Formula  Symmetry  Method  Average volume per atom [Å³/atom]
Fe7PtN  I-4m2  r2SCAN meta-GGA  11.9